aqueous [Cu(C2H8N2)2]⁺, tetrahedral, singlet, ligand bound by 4 amine N; ligand, in any protonation state: ethylenediamine
functional: B3LYP-D4/C-PCM with 12 explicit outer waters
mean bond length from Cu to the ligand's amine N: 2.135 Å
number of hydrogen bonds donated to the outer waters: 2
number of hydrogen bonds accepted from the outer waters: 0.00